Computed values

formula	symmetry	functional	remark	average electron speed at the Fermi level [10⁵ m/s]
AuCu3-type YIn3	Pm-3m	DFT (LDA)	doubtful	6.479